According to r2SCAN+rVV10 with HSE06 band edges, a cubic Au(111)/tetragonal SrWO4(112) stack (remark: this method failed a lab check: a barrier's change between two metals on one substrate) has an Ec − EF at the interface of 2.51 eV and an EF − Ev at the interface of 3.44 eV.
At the r2SCAN+rVV10 with HSE06 band edges level, P63/mmc Hf(10-10) on 4H SiC(10-10) (remark: this method failed a lab check: a barrier's change between two metals on one substrate) shows an Ec − EF at the interface of 1.59 eV and an EF − Ev at the interface of 1.55 eV.
At the r2SCAN+rVV10 with HSE06 band edges level, a trigonal PdTe2(0001)/cubic C(110) stack, coincidence cell 2 (remark: this method failed a lab check: a barrier's change between two metals on one substrate) shows an Ec − EF at the interface of 3.71 eV and an EF − Ev at the interface of 1.60 eV.
At the r2SCAN+rVV10 with HSE06 band edges level, Au(001)/CaF2(111) shows an Ec − EF at the interface of 4.57 eV.
According to r2SCAN+rVV10 with HSE06 band edges, a hexagonal MnAs(10-10)/tetragonal Cu2HgGeS4(001) stack (remark: this method failed a lab check: a barrier's change between two metals on one substrate) has an Ec − EF at the interface of 0.572 eV and an EF − Ev at the interface of 0.512 eV.
At the r2SCAN+rVV10 with HSE06 band edges level, an orthorhombic Cr3C(010)/cubic AlAs(110) stack (remark: this method failed a lab check: a barrier's change between two metals on one substrate) shows an Ec − EF at the interface of 0.687 eV and an EF − Ev at the interface of 1.29 eV.
According to r2SCAN+rVV10 with HSE06 band edges, a hexagonal Mg(10-11)/cubic HoN(100) stack (remark: this method failed a lab check: a barrier's change between two metals on one substrate; 4f levels left out) has an Ec − EF at the interface of -0.335 eV and an EF − Ev at the interface of 1.16 eV.
According to r2SCAN+rVV10 with HSE06 band edges, a hexagonal MgB2(10-11)/cubic NiO(100) stack, coincidence cell 2 (remark: this method failed a lab check: a barrier's change between two metals on one substrate) has an Ec − EF at the interface of 2.23 eV and an EF − Ev at the interface of 2.40 eV.
According to r2SCAN+rVV10 with HSE06 band edges, the MoSi2(110)–monolayer HfS2 interface (remark: this method failed a lab check: a barrier's change between two contacts, against spectra) has an Ec − EF at the interface of 0.282 eV and an EF − Ev at the interface of 1.77 eV.
According to r2SCAN+rVV10 with HSE06 band edges, a cubic Nb3Au(110)/rhombohedral LaSb5O12(10-14) stack (remark: this method failed a lab check: a barrier's change between two metals on one substrate) has an Ec − EF at the interface of 1.37 eV and an EF − Ev at the interface of 3.34 eV.
At the r2SCAN with HSE06 band edges level, a Sn/InAs(100) Schottky contact (remark: this method failed a lab check: a barrier's change between two contacts on one III–V crystal; this method failed a lab check: a barrier's change between two nitrides or other such compounds on Si or Ge) shows an Ec − EF at the interface of -0.759 eV and an EF − Ev at the interface of 1.01 eV.
According to r2SCAN+rVV10 with HSE06 band edges, Pm-3m TiRu(110) on Fd-3m Ge(100) (remark: this method failed a lab check: a barrier's change between two metals on one substrate) has an Ec − EF at the interface of 0.612 eV and an EF − Ev at the interface of 0.0592 eV.
At the r2SCAN+rVV10 with HSE06 band edges level, a hexagonal La(0001)/orthorhombic Ca2SnO4(010) stack (remark: this method failed a lab check: a barrier's change between two metals on one substrate) shows an Ec − EF at the interface of 0.155 eV and an EF − Ev at the interface of 4.32 eV.
At the r2SCAN+rVV10 with HSE06 band edges level, a hexagonal Ti(0001)/hexagonal BaAl2O4(0001) stack (remark: this method failed a lab check: a barrier's change between two metals on one substrate) shows an Ec − EF at the interface of 1.20 eV and an EF − Ev at the interface of 4.44 eV.
At the r2SCAN+rVV10 with HSE06 band edges level, a cubic NbO(100)/tetragonal TeO2(101) stack (remark: this method failed a lab check: a barrier's change between two metals on one substrate) shows an Ec − EF at the interface of 1.74 eV and an EF − Ev at the interface of 2.38 eV.
According to r2SCAN+rVV10 with HSE06 band edges, a hexagonal NdGa2(10-12)/tetragonal ZnSnSb2(110) stack (remark: this method failed a lab check: a barrier's change between two metals on one substrate; 4f levels left out) has an Ec − EF at the interface of 0.434 eV and an EF − Ev at the interface of -0.0723 eV.
According to r2SCAN+rVV10 with HSE06 band edges, CuZn(110)/MgO(001) has an Ec − EF at the interface of 3.87 eV.
According to r2SCAN+rVV10 with HSE06 band edges, a cubic Pt(110)/orthorhombic Sr2Nb2O7(010) stack (remark: this method failed a lab check: a barrier's change between two metals on one substrate) has an Ec − EF at the interface of 0.233 eV and an EF − Ev at the interface of 3.82 eV.
According to r2SCAN+rVV10 with HSE06 band edges, a tetragonal MoO2(100)/tetragonal Mg2NF(100) stack (remark: this method failed a lab check: a barrier's change between two metals on one substrate) has an Ec − EF at the interface of 2.28 eV and an EF − Ev at the interface of 1.39 eV.
At the r2SCAN+rVV10 with HSE06 band edges level, monolayer HfSe2 on VN(100) (remark: this method failed a lab check: a barrier's change between two contacts, against spectra) shows an Ec − EF at the interface of 0.219 eV and an EF − Ev at the interface of 0.917 eV.
At the r2SCAN+rVV10 with HSE06 band edges level, a cubic Nb3Au(100)/tetragonal TeO2(100) stack (remark: this method failed a lab check: a barrier's change between two metals on one substrate) shows an Ec − EF at the interface of 1.09 eV and an EF − Ev at the interface of 3.04 eV.
According to r2SCAN+rVV10 with HSE06 band edges, a rhombohedral LiPb(10-11)/monoclinic Bi2Se3O10(11-1) stack (remark: this method failed a lab check: a barrier's change between two metals on one substrate) has an Ec − EF at the interface of 0.135 eV and an EF − Ev at the interface of 4.56 eV.
At the r2SCAN with HSE06 band edges level, Ho on AlSb(001) (remark: this method failed a lab check: a barrier's change between two contacts on one III–V crystal; this method failed a lab check: a barrier's change between two nitrides or other such compounds on Si or Ge; 4f levels left out) shows an Ec − EF at the interface of 0.599 eV and an EF − Ev at the interface of 0.973 eV.
At the r2SCAN+rVV10 with HSE06 band edges level, the TaSe2–monolayer ZrS3 interface (remark: this method failed a lab check: a barrier's change between two contacts, against spectra) shows an Ec − EF at the interface of 0.920 eV and an EF − Ev at the interface of 1.10 eV.